First-principles data

Crystal  Symmetry  System  Theory  Remark  Result  lab value
Al₂MnWO₈  Cmmm, orthorhombic  (100) surface plane, t_film = 9.3 Å  PET-OMat-S (machine-learned potential)  -  surface energy 1.7 J/m2  -
V8Zn  I4/mmm  neutral B interstitial, 27-atom cell, Zn-rich  DFT-HSE06  doubtful: it includes the strain energy of another functional's geometry  formation energy 0.6 eV  -
Mg₂AgInS₄  Cm, monoclinic  (010) surface plane, t_film = 4.1 Å  HSEsol  -  theoretical band gap 3.1 eV  -
YCo₂Ge₂  P4/nmm, tetragonal  (100) surface plane, t_film = 6.0 Å  DFT-r2SCAN  -  surface energy 1.6 J/m2  -
LaAt₃  Cmcm, orthorhombic  2D sheet, 2-layer slab  r²SCAN+D3(BJ)  -  ionization potential 5.6 eV  -
IrSn₂  Fm3̄m, cubic  Pd_Sn center, 1 out of 16  DFT (LDA)  doubtful: it includes the strain energy of another functional's geometry  substitution energy 0.7 eV  -
Na₃Tl₂Br₅  C2/m, monoclinic  (100) surface plane, t_film = 18.9 Å  mBEEF  doubtful: it includes the strain energy of another functional's geometry  surface energy 0.2 J/m2  -
Sc₂Ge  P4/nmm, tetragonal  -  DFT-r2SCAN  -  lattice constant a 4.073 Å; lattice constant c 7.460 Å; density 4.362 g/cm³; mean distance to the nearest neighbour 2.824 Å; shortest distance between two atoms 2.796 Å  -
Sc₃RuGa₂Al₃  P6̄2m, hexagonal  (101̄0) surface plane, t_film = 22.9 Å  DFT-HSE06  -  density of states within about 0.2 eV of the Fermi level 0.437 states/eV per atom  -
WMo6  I4/mmm  Nb substituting for Mo (site 3 of 3), 16.7% Nb  AM05  -  density of states within about 0.4 eV of the Fermi level 0.541 states/eV per atom  -
In₂Ga₄P₅As  P3m1, trigonal  -  DFT-r2SCAN  -  lattice constant a 3.987 Å; lattice constant c 19.59 Å  -
WSSe  Pnma, orthorhombic  neutral V_W center, 24-atom simulation cell, with respect to the elemental phases  rVV10  -  formation energy 4.4 eV  -
TiTaCo2Al4  P4mm  Zr substituting for Ta, 1 in 4  DFT-r2SCAN  -  lattice constant a 3.854 Å; lattice constant c 7.846 Å; mean distance from the doped site to its 12 nearest neighbours 2.798 Å; change in volume per atom 1.259 %  -
Y₂Rh₂Zn  C2/c, monoclinic  -  PET-OMat-S (machine-learned potential)  -  formation energy -0.8 eV/atom  -
post-perovskite MgSiO₃  -  Bi_Si center, 1 out of 6  DFT-HSE06  -  theoretical widest gap near the Fermi level 3.402 eV; theoretical gap between filled and empty levels 0.000 eV  undoped MgSiO3 (enstatite, Pbca): band gap = 8.8 eV (300 K, normal-incidence specular reflectance)
BaPd2Sn2  P4/nmm  (100) surface, 7.1 Å film  DFT-PBEsol  -  work function 3.5 eV  -
InGaAlSb₃  P3m1, trigonal  neutral V_In center (site 2 of 2), 36-atom simulation cell, with respect to the elemental phases  SevenNet-0 (machine-learned potential)  -  formation energy 1.1 eV  -
Na₂YScSe₄  P2/m, monoclinic  S_Se center (next to 3 Na, 2 Sc and 1 Y), with 6.25% sulfur  HISS  -  theoretical widest gap near the Fermi level 2.858 eV; theoretical gap between filled and empty levels 2.858 eV  -
Au₃GaAl₂  P2₁/m, monoclinic  neutral Ga_Al center (8-fold site), 24-atom simulation cell, with respect to the elemental phases  r²SCAN+D3(BJ)-ATM  -  formation energy 0.4 eV  -
Sr₂ZnGa₄Al₃  P4̄m2, tetragonal  -  HISS  -  density of states within about 0.4 eV of the Fermi level 0.185 states/eV per atom  -
Bi₂Sb₂SeTe₅  C2/m, monoclinic  neutral V_Bi center, 30-atom simulation cell, with respect to the elemental phases  DFT (LDA)  doubtful: it includes the strain energy of another functional's geometry  formation energy 3.0 eV  -
InGaS₂  Cm, monoclinic  2D sheet, 3-layer slab  r²SCAN+D3(BJ)  doubtful  ionization potential 5.8 eV  -
KFeAs  P4/nmm, tetragonal  (100) surface plane, t_film = 7.7 Å  DFT-PBEsol  -  mean distance to the nearest neighbour 2.605 Å; distance between the film's outermost nuclei 6.600 Å; shortest distance between two atoms 2.256 Å  -
Mg4IrCu3  P4/mmm  neutral Ir vacancy, 32-atom cell, from the pure elements  BLYP  doubtful: it includes the strain energy of another functional's geometry  formation energy 1.2 eV  -